Computed values

With DFT-PBE, we obtain for ZnTe (zinc telluride) (space group R3m) an energy relative to wurtzite of -4.43 meV/atom.